Formula	Space group	System	Functional	Remark	Result
Sn2Ti2S3Te5	#156	-	r2SCAN+rVV10	-	DOS near E_F (about ±0.4 eV) 0.535 states/eV per atom
NaLiB2C2	P-6m2	+1% uniaxial strain along [0001]	PBEsol+D3	-	calculated E_g^dir 0.844 eV
Pb2Hg2SSe3	#160	-	MACE-MPA-0 (machine-learned potential)	without LO-TO splitting	highest optical phonon frequency at Γ 182 cm^-1
C20H14MnO10	#2	-	r²SCAN	-	calculated electronic band gap 0.78 eV
Ta3Nb4Fe	#123	magnetic ordering: ferromagnetic	mBEEF	doubtful: it includes the strain energy of another functional's geometry	formation energy from the elements -0.01 eV atom⁻¹
Y3AsS3	#8	lattice parameters set to In3AsS3 values	r²SCAN	-	median photon energy of the optical transitions 5.124 eV
Sc8SnPb3N2	Amm2	-	r2SCAN+SOC	-	DOS near E_F (about ±0.4 eV) 0.629 states/eV per atom
Cu3Sn	P63/mmc	-2.4% biaxial strain in the (11-20) plane	PBEsol	-	strain energy E_s 8.240 meV/atom; direction-averaged in-plane stress σ_ip (positive for tension) -4.300 GPa
BiCuO2	#166	-	r²SCAN	-	average volume per atom 17.2 Å^3/atom
Ba2ZrPbO6	C2/m	-	r2SCAN+rVV10	doubtful	m_h* (harmonic average over directions) 1.927 m0
Pb2MgHgTe4	#65	-	PET-MAD-S 1.6 (machine-learned potential)	-	average volume per atom 32.1 Å^3/atom
MgErIr4	#216	-	MACE-MPA-0 (machine-learned potential)	-	bulk elastic modulus 204 GPa
Ni2CoAl3	P3m1	-	AM05	-	calculated electronic band gap 0.00 eV
Mg2Cd4Se4TeS	#8	-	HSE06	-	calculated E_g^dir 2.010 eV; m_h* (harmonic average over directions) 0.396 m0
CsInTe	#63	-	PET-OMat-S (machine-learned potential)	-	average volume per atom 44.5 Å^3/atom
Rh5Ag	#65	-	r²SCAN	-	formation energy from the elements 0.19 eV atom⁻¹
1T-MoS2	-	-	r2SCAN+D3(BJ)	-	DOS near E_F (about ±0.2 eV) 0.398 states/eV per atom; mean Fermi speed 4.013 10⁵ m/s
CaSnCl6	#148	-	HSE06	-	calculated electronic band gap 4.30 eV
Mg3NiO4	Cmmm	-	PBEsol	-	Hill shear modulus 116.9 GPa; Young's modulus E in the Hill approximation 285.8 GPa; highest zone-center phonon frequency of the computed cell 550.1 cm^-1; maximum spin magnetic moment on a single atom 1.558 μ_B; VRH Poisson's ratio 0.222; longitudinal wave velocity of the polycrystalline aggregate 8.614 km s⁻¹
Na2MgHgF6	#146	R3 ordered phase, 77% dissimilar pairs	vdW-DF	-	electron effective mass m* 0.66 m0
Ag2SnSe3	Cmc21	-	MACE-MPA-0 (machine-learned potential)	-	bulk elastic modulus 39 GPa
Hf4BN3	#221	-	HSE06	-	calculated electronic band gap 0.00 eV
Ba2CN2Cl2	#12	-	MACE-MPA-0 (machine-learned potential)	-	formation energy from the elements -1.68 eV atom⁻¹
YAu4Ga	#65	-	r²SCAN	-	bulk elastic modulus 125 GPa
InAl2P2Sb	#44	-	PET-OMAD-S (machine-learned potential)	-	Debye temperature from elastic wave velocities 311.4 K
TiRu7	#225	lattice parameters set to TiCo7 values	r2SCAN-L	-	DOS near E_F (about ±0.2 eV) 0.812 states/eV per atom
Co2CuAl4	#166	-	PBEsol	-	average volume per atom 12.9 Å^3/atom
PdZnIn4	#123	-	HSE06	-	DOS near E_F (about ±0.2 eV) 0.289 states/eV per atom
TiCoPtAl	#216	[001] axis strained uniaxially by +2.4%	PBEsol	-	orbital contribution to the magnetic moment of the most magnetic element 0.019 μ_B; strain energy E_s -1.670 meV/atom; uniaxial stress σ (positive in tension) -1.808 GPa
RbAgSiCl6	#149	-	WC	-	median photon energy of the optical transitions 8.926 eV
Hf2Zr4FeSn2	#38	-	r²SCAN	-	calculated electronic band gap 0.00 eV
Pb2ZnS2Se	#36	-	r²SCAN	-	D_calc 5.961 g/cc; mean nearest-neighbour distance 2.472 Å; cell length a 12.03 Å; lattice constant b 9.226 Å; lattice constant c 6.255 Å; average of the 4 shortest interatomic distances from the Pb site 2.925 Å